Simulation summary

With HSE06, we obtain for Sc on Hf's site next to Si on Hf's site in HfO2 [Pca21] (charge 0, spin 1/2, about C1 symmetry, nucleus: Hf with 7 O at 2.01 to 2.65 Å, 2.65 Å from the atom with the most spin, mean of 2 alike) (remark: a lower, rearranged state exists; the electron may be partly the host's own) a net spin within the atom's Voronoi cell of -0.002 electrons and an integrated d spin density inside the atomic PAW sphere of -0.002 electrons.
Calculations on a B substitutional on Si complexed with a Mg substitutional on Si in 4H-SiC (4H polytype, charge 0, spin 3/2, on the quasi-cubic site of Si and the quasi-cubic site of Si, about C1 symmetry, nucleus: Si with 4 C at 1.88 to 1.90 Å, 1.88 Å from the atom with the most spin) with r2SCAN on HSE06 geometries (remark: the ground state is unsure) yield a net spin within the atom's Voronoi cell of 0.004 electrons.